Computed values

ordered Na₀.₅Li₀.₅Ta₀.₅Nb₀.₅O₃ (space group R3)
functional: SCAN
harmonic mean of the directional hole effective masses: 2.829 mₑ

MgGeN2 (space group R-3m), (11-20) surface, 7.4 Å film
functional: GGA-PBEsol
average nearest-neighbour interatomic distance: 2.000 Å
separation of the film's two opposite outermost atomic planes: 6.024 Å
shortest interatomic distance: 1.940 Å

ordered Hf₀.₂₅Zr₀.₇₅SiS (space group I4mm), Cl at the S position (Cl_S) (next to 5 Zr), site fraction 1/8
functional: r²SCAN
substitution energy E_sub: 0.8 eV

In, film, in (111) orientation,, ≈9 Å thick, In → Sb substitution at the outermost In sites
functional: GGA-PBE
remark: doubtful
work function Φ: 4.0 eV

Li3Ga2 (space group R-3m), (0001) surface, 18.4 Å film
functional: PET-OMAD-S (machine-learned potential)
surface energy per unit area: 1.8 J m⁻²

BiSbSeTe₂ (space group R3m), isolated sheet, thickness of 2 layers
functional: PBE+D3(BJ)
remark: doubtful
electron affinity χ: 4.5 eV

ordered Cd₀.₂₅Zn₀.₇₅Se₀.₂₅S₀.₂₅Te₀.₅ (space group Cm)
functional: GGA-PBE
average volume per atom: 27 Å3/atom

CrNbS₄ (space group P-6m2), neutral S vacancy (V_S) (next to 3 Cr), 24 atoms/cell
functional: rVV10
electronic density of states near the Fermi level (within about 0.4 eV): 0.631 states/eV per atom
near-EF spin polarization: 26.74 %
M_tot per cell: 7.696 μB
maximum spin magnetic moment on a single atom: 1.791 μB